Simulation summary

r2SCAN+rVV10//rev-vdW-DF2 run on reaction Zr(cyclo[CCHCHCHCH])* → Zr* + cyclo[CCHCHCHCH]* on Si-terminated ZrSi2(021) (axes c < a < b) (remark: this method puts whole depositions too far uphill) finished: energy change of the surface reaction, each species adsorbed on its own = 1.06 eV
transition-state theory on RPBE with PBEsol's prefactor run on isolated platinum adatom at a B step on Pt(111) (remark: the same calculation in r2SCAN+rVV10 missed its lab check on barriers; the program warned about an electronic state) finished: terrace diffusion hop rate per path at 25 °C = 5.4e+07 s⁻¹, terrace diffusion hop rate per path at 100 °C = 4.4e+08 s⁻¹, terrace diffusion hop rate per path at 250 °C = 4.8e+09 s⁻¹, terrace diffusion hop rate per path at 400 °C = 1.8e+10 s⁻¹